HSE06 predicts that MgZn5S3Te3 in P3m1 has a computed largest gap near E_F of 1.138 eV and a computed ε(lowest unoccupied) − ε(highest occupied) of 1.138 eV.